## Sc5SnGe2 in I4/mcm
r2SCAN meta-GGA results
formation enthalpy: -0.82 eV per atom

## Sn2Sc6O in P-3m1, no. 164
r2SCAN meta-GGA results
formation enthalpy: -1.16 eV per atom

## SrRh4As2 in P42/mnm
r2SCAN meta-GGA results
formation enthalpy: -0.65 eV per atom

## Ta5Ru6Rh in Immm
r2SCAN meta-GGA results
formation enthalpy: -0.41 eV per atom

## InMgSc3 in Cmcm, no. 63
r2SCAN meta-GGA results
formation enthalpy: -0.29 eV per atom

## CaCuO2 in C2/m
r2SCAN meta-GGA results
formation enthalpy: -1.94 eV per atom

## Ni2SbSe3 in R-3m, no. 166
r2SCAN+rVV10 results
formation enthalpy: -0.25 eV per atom

## CuAsBrCl6 in P1, no. 1
r2SCAN+rVV10 results
formation enthalpy: -0.62 eV per atom